formula & space group & case & functional & remark & E_sol(Ga) vs. bulk Ga [eV] \\
\hline
Ni₂Si (dinickel silicide) & Pnma & gallium interstitial (Gaᵢ) & PBEsol on r²SCAN geometries & not checked against measurements; it pushes an atom of Si off its site & 3.61 \\